DFT results

Q: What does DFT-HSE06 give for N vacancy in Ba2ZnN2 [I4/mmm] (remark: further charges may be stable)?
A: The (+/0) defect level above the top of the valence band is 1.26 eV and the donor ionization energy (+/0) is 0.01 eV.